When the band of the symmetric Si-Cl stretch of Cl bonded to Si (one mode per cell) at the reacting site after the step O-H* + SiCl4 → O-SiCl3* + HCl on amorphous SiO2 with 4.1 OH/nm² (cell area 1.5 nm²) is calculated with PBEsol (remark: one small patch, and a learned potential made the glass; another conformer than in r2SCAN+rVV10; the product may have lower forms), the mean internuclear distance r of the bonds taking part in the stretch is 2.036 Å.